{"compound": "InGaZnO4 in a low-density amorphous state at 5.53 g/cm³", "system": "O atom (bonded to 1 In and 2 Zn; 3.65 Å from the defect) at an O vacancy holding one H (charge +1; as H on metal; the missing O was bonded to 2 In, 1 Ga and 1 Zn; nearest metals Ga at 1.8 Å, In at 2.2 Å, In at 2.6 Å, Zn at 3.6 Å and Zn at 3.7 Å)", "method": "r²SCAN", "remark": "not checked against measurements; a learned potential made the glass; includes a lasting rearrangement of the glass; without the cell's charged background, about 0.2 eV higher per unit of positive charge; with the core hole its sign may differ", "initial-state O 1s binding-energy shift (relative to its element's mean in the defect-free film) [eV]": -0.26, "initial-state O 1s binding-energy shift (relative to the same atom without the defect) [eV]": -0.31}